| Compound | Space group | Functional | Remark | Mixing energy relative to MoIr3 and MoPt3 in the P63/mmc structure [meV atom⁻¹] |
|---|---|---|---|---|
| Mo-Ir-Pt compound Mo2Ir5Pt | Amm2 | DFT (LDA) | doubtful: it includes the strain energy of another functional's geometry | 28.82 |